crystal; space group; case; method; remark; result
InGa31O48; P1; -; r2SCANh; -; calculated E_g 4.10 eV
BaNa4Ge2Si10B2O30; P-1; (1-11) slab; r²SCAN; may be polar; γ_surf 1.25 J m⁻²
ordered AgIn0.5Al0.5Se2; I-4; -; HSEsol; -; mean atomic volume 25.5 Å3/atom
Al2InP3; Cc; (010) slab; r²SCAN; -; γ_surf 0.88 J m⁻²
CoNbSi; Pnma; -; r²SCAN; -; "ρ 7.55 g/cc; energy above the convex hull of competing phases -91 meV per atom; cohesive energy 5.97 eV atom⁻¹; density of states at the Fermi energy 0.25 per eV per atom"
Sr2ZrO4; Pbam; (011) surface; r²SCAN; -; γ_surf 1.04 J m⁻²
Sc2Ni2Si; Immm; -; PBEsol; -; B_0 132 GPa
Ti13Ba2O22; Cc; -; r2SCAN+U; -; "ρ 4.85 g/cc; energy above the convex hull of competing phases -27 meV per atom"
Pt5Li2Si3; Cmc21; -; r²SCAN; -; mean atomic volume 14.6 Å3/atom
Ni11Zn2O13; Immm; -; r2SCAN+U; -; E_f -1.29 eV atom⁻¹
Ir3FeO8; Immm; -; r²SCAN; -; E_f -1.07 eV atom⁻¹
Ruddlesden-Popper Al2La2SrO7; -; -; r²SCAN; -; E_f -3.52 eV atom⁻¹
GaV23Sc4Ge24; C2; -; r²SCAN; -; "maximum local magnetic moment 0.53 μB; volume magnetization μ_0M 0.00 T; magnitude of the spin polarisation of the Fermi-level density of states 2 %"
CdCu2SiSe3S; Cm; (11-2) slab; r²SCAN; -; γ_surf 0.45 J m⁻²
Al5Co2; P63/mmc; H interstitial; r²SCAN; -; "H binding energy (one added atom) -0.35 eV; ΔV_rel(H_i) 3.3 Å3; Δμ_tot of the cell upon incorporation of a single H atom 0.00 μB"
CsAuTe2Se; C2/c; (010) surface; r2SCAN+rVV10; -; γ_surf 0.22 J m⁻²